Calculated properties

Calculations on hydrolysis of In(OH)2(H2O)–AsH2 (a cluster mimicking InAs) at the In–As bond promoted by NH3(aq) (3 additional explicit waters, etchant concentration 1 mol/L, via initial coordination of the entering group to the metal) with r²SCAN-D4/SMD//B3LYP-D4 (remark: this method missed its lab check; the change with temperature is unreliable; the metal has fewer neighbors than in many solids, so may react far more easily than its film; the metal may hold too few waters; ωB97M-V's barriers on metals are below measured ones) yield a log10 of the Eyring rate per bond in s⁻¹ (80 °C, 1 mol/L of etchant) of -1.2.

With r²SCAN-D4/SMD//B3LYP-D4, we obtain for the aqueous cleavage of the Si-O bond of Si(OSiH3)3-OH (a cluster model of SiO2) by HF2⁻ (3 further explicit waters, etchant at 1 mol/L, associative path) (remark: this method missed its lab check; the change with temperature is unreliable) a log10 of the Eyring rate per bond in s⁻¹ (80 °C, 1 mol/L of etchant) of 4.7.

With LC-ωPBE-D3(BJ)/SMD//B3LYP-D4, we obtain for the aqueous-phase reaction SiH2(OH)-Si(GeH3)3 + OH⁻ (Si–Si cleavage, SiGe cluster model) (extra explicit waters: 3, etchant: 1 M, mechanism: associative) (remark: this method missed its lab check; the change with temperature is unreliable) a log10 of the Eyring rate per bond in s⁻¹ (80 °C, 1 mol/L of etchant) of 4.1.

Calculations on the aqueous cleavage of the Si-H bond of Si(OSiH3)3-H (a cluster model of silicon's native oxide) by water (helped by F⁻) (3 further explicit waters, etchant at 1 mol/L, associative path) with PBE0-D3(BJ)/SMD//B3LYP-D4 (remark: this method missed its lab check; the change with temperature is unreliable) yield a log10 of the Eyring rate per bond in s⁻¹ (80 °C, 1 mol/L of etchant) of -2.1.

Calculations on the reaction in water in which the HO2⁻ anion oxidizes the Si–H bond of SiHF2-H (3 more waters included explicitly, 1 mol dm⁻³ etchant, oxidation proceeds stepwise) with LC-ωPBE-D3(BJ)/SMD//B3LYP-D4 (remark: this method missed its lab check; the change with temperature is unreliable) yield a log10 of the Eyring rate per bond in s⁻¹ (80 °C, 1 mol/L of etchant) of -2.7.

Calculations on the reaction Si(SiH3)F2-SiH3 + H2O (Si-Si cleavage, aqueous, Si cluster model) (microsolvated by 3 additional waters, in pure water, associative channel) with r²SCAN-D4/SMD//B3LYP-D4 (remark: this method missed its lab check; the change with temperature is unreliable) yield a log10 of the Eyring rate per bond in s⁻¹ (80 °C, in pure water) of 1.0 and a log10 of the Eyring rate per bond in s⁻¹ (160 °C, in pure water) of 1.6.

With PBE0-D3(BJ)/SMD//B3LYP-D4, we obtain for the aqueous cleavage of the Si-O bond of Si(OSi(OH)3)(OH)2-OSi(OH)3 (a cluster model of SiO2) by HF with H3O⁺ (3 further explicit waters, etchant at 1 mol/L, its parts already together, associative path) (remark: this method missed its lab check; the change with temperature is unreliable) a log10 of the Eyring rate per bond in s⁻¹ (80 °C, 1 mol/L of preassociated etchant) of 3.0.

Calculations on acid-promoted hydrolysis of the Sn–N linkage in Sn(OH)3-NHSn(OH)3, a molecular model of surface-oxidised tin nitride, by H3O⁺ in the aqueous phase (3 more waters included explicitly, 1 mol dm⁻³ etchant, proceeds by hydrolysis) with ωB97M-V/C-PCM//B3LYP-D4 (remark: this method missed its lab check; the change with temperature is unreliable; rough, as its top isn't a saddle; the metal has fewer neighbors than in many solids, so may react far more easily than its film; the metal may hold too few waters; ωB97M-V's barriers on metals are below measured ones; forms with a further bridge, which can be much lower, were left out) yield a log10 of the Eyring rate per bond in s⁻¹ (80 °C, 1 mol/L of etchant) of 5.1 and a log10 of the Eyring rate per bond in s⁻¹ (160 °C, 1 mol/L of etchant) of 6.6.

With LC-ωPBE-D3(BJ)/SMD//B3LYP-D4, we obtain for the oxidative reaction between the HO2⁻ ion and the Si–H bond of SiH(GeH3)F–H (model cluster for SiGe) in aqueous medium (3 more waters included explicitly, 1 mol dm⁻³ etchant, oxidation proceeds stepwise) (remark: this method missed its lab check; the change with temperature is unreliable) a log10 of the Eyring rate per bond in s⁻¹ (80 °C, 1 mol/L of etchant) of -0.8.

With LC-ωPBE-D3(BJ)/SMD//B3LYP-D4, we obtain for the aqueous cleavage of the Si-Si bond of Si(OH)3-SiH3 (a cluster model of silicon) by F⁻ (no further explicit waters, etchant at 1 mol/L, associative path) (remark: this method missed its lab check; the change with temperature is unreliable; with so few waters the separated reactants lie too high, so the etchant seems too reactive) a log10 of the Eyring rate per bond in s⁻¹ (80 °C, 1 mol/L of etchant) of 9.3.

With r²SCAN-D4/SMD//B3LYP-D4, we obtain for the aqueous-phase reaction of F⁻ with Ge(SiH3)(OH)2-H (SiGe cluster model) that breaks the Ge-H bond (extra explicit waters: 3, etchant: 1 M, mechanism: associative) (remark: this method missed its lab check; the change with temperature is unreliable; ωB97M-V's barriers for Ge and SiGe are far above those from measured etch rates) a log10 of the Eyring rate per bond in s⁻¹ (80 °C, 1 mol/L of etchant) of -5.6.

Calculations on the aqueous cleavage of the Ga-O bond of Ga(OH)2(H2O)-OGa(OH)2(H2O) (a cluster model of Ga2O3) by oxalic acid (3 additional explicit waters, etchant concentration 1 mol/L, via initial coordination of the entering group to the metal) with LC-ωPBE-D3(BJ)/SMD//B3LYP-D4 (remark: this method missed its lab check; the change with temperature is unreliable; the metal has fewer neighbors than in many solids, so may react far more easily than its film; the metal may hold too few waters; ωB97M-V's barriers on metals are below measured ones; forms with a further bridge, which can be much lower, were left out) yield a log10 of the Eyring rate per bond in s⁻¹ (80 °C, 1 mol/L of etchant) of 4.5.